r²SCAN run on Ta2Se3 in P21/m finished: magnetic moment = 0.00 μB per atom
GGA-PBEsol run on MnRhPtZn in #99 finished: magnetic moment = 0.00 μB per atom
r²SCAN run on Sr3TiO5 in C2 finished: magnetic moment = 0.00 μB per atom
GGA-PBE run on Sc3Pb in #221 finished: magnetic moment = 0.55 μB per atom
GGA-PBE run on UPd2Ge2 in #139 finished: magnetic moment = 0.00 μB per atom
HSE run on K2Be(SO4)2 in #5 finished: magnetic moment = 0.00 μB per atom
r²SCAN run on Gd2NiPd3Sn2 in Pn-3m finished: magnetic moment = 0.00 μB per atom
HSEsol run on HgIn2Te4 in I-42m finished: magnetic moment = 0.00 μB per atom